Computed values

Si on C's site next to a vacancy of C in C in Fd-3m (charge 0, spin 1, about D3d symmetry) was studied in DD-PBE0 on HSE06 geometries, where its net unpaired spin on all carbon atoms combined equals 1.96 electrons and its net unpaired spin on all silicon atoms combined equals 0.04 electrons.
Within HSE06, a complex of a vanadium-on-Si substitution and a H interstitial defect in 4H-silicon carbide (4H polytype, charge +1, spin 1/2, on the quasi-cubic site of Si, about C1 symmetry) is found to have a net unpaired spin on all carbon atoms combined of 0.00 electrons, a net unpaired spin on all hydrogen atoms combined of 0.02 electrons, a net unpaired spin on all silicon atoms combined of 0.03 electrons and a net unpaired spin on all vanadium atoms combined of 0.95 electrons.